- C1 Si1 [F-43m], under uniaxial strain perpendicular to (100), in-plane lattice parameters fixed: r2SCAN meta-GGA distance between the Si-C neighbours that the load stretches most (at 0% tensile strain) 1.886 Å, distance between the Si-C neighbours that the load stretches most (at 1.2% tensile strain) 1.893 Å, distance between the Si-C neighbours that the load stretches most (at 3% tensile strain) 1.905 Å, distance between the Si-C neighbours that the load stretches most (at 6% tensile strain) 1.924 Å, distance between the Si-C neighbours that the load stretches most (at 9% tensile strain) 1.944 Å, distance between the Si-C neighbours that the load stretches most (at 12% tensile strain) 1.964 Å